First-principles data

## Si4TaTi2Zr in Pmmm, biaxial ε_∥ = -3.6%, (100) plane
PBEsol results
maximum first-shell Zr–neighbour separation r_max: 2.858 Å
lattice strain perpendicular to the (100) planes: 4.024 %

## La2MnO6Ru in Fm-3m
AM05 results
magnetization M: 0.39 μB/atom

## TaSi2C3 in I-4m2
r2SCAN results
density of states N(E) averaged over approximately E_F ± 0.2 eV: 0.359 states/eV per atom

## In4Al2As3Sb3 in P3m1, -0.8% uniaxial strain along [11-20]
PET-OMat-S (machine-learned potential) results
atomic volume: 30.8 Å3/atom

## spinel Co2O4Si, ↑↓↑↓ spin stacking of (001) planes
PBEsol results
largest atomic spin magnetic moment: 2.488 Bohr magnetons
observed: Co2O4Si (olivine, Pnma): ordered moment 3.3 μB (for Co, neutron diffraction)

## As2Se3 in C2/m, +2% biaxial strain in the (100) plane
PBE+D3(BJ) results
maximum first-shell Se–neighbour separation r_max: 3.038 Å
lattice strain perpendicular to the (100) planes: -1.150 %

## GaO3Y in R32, same cell size and shape as YAlO3
r2SCAN results
remark: without LO-TO splitting
highest optical phonon frequency at Γ: 699 cm⁻¹

## In3AlP2Sb2 in R3m
vdW-DF-cx results
remark: doubtful: it includes the strain energy of another functional's geometry
formation energy: -0.09 eV per atom